Formula	Case	Functional	Remark	Reaction energy (from the separated reactants to the adsorbed products) [eV]
OH-terminated a-MoO3 (4.1 OH/nm²) as a model for molybdenum native oxide	reaction Hf(OtBu)4 → Hf(OtBu)3* + OtBu* (Hf(OtBu)4 = tetrakis(tert-butoxo)hafnium), 1.46 nm² supercell	rev-vdW-DF2//r2SCAN+rVV10	not checked against measurements; one patch of a glass that a learned potential made	-1.64